{"compound": "dissociation of adsorbed N2O into adsorbed N2 and O on O-precovered Mo(110) (10.7 O atoms per nm²)", "system": "surface cell area 1.12 nm²", "method": "RPBE//rev-vdW-DF2", "remark": "the layer has a lower arrangement that the search missed; the layer rearranges into a higher form than its reference, and a lower one may exist", "reverse activation barrier from the separately adsorbed products [eV]": 3.53, "energy of the transition state relative to the gas-phase reactant [eV]": -0.38}
{"compound": "surface reaction HCO(a) → CH(a) + O(a) on the Si termination of Mo3Si(110) in the presence of 17.7 preadsorbed Si atoms per nm²", "system": "surface cell area 1.35 nm²", "method": "rev-vdW-DF2", "remark": "this method missed its lab check on clean surfaces' barriers; the surface itself rearranges; an adsorbed state may be short-lived; the search may have missed a lower arrangement of the layer", "reverse activation barrier from the separately adsorbed products [eV]": 2.17}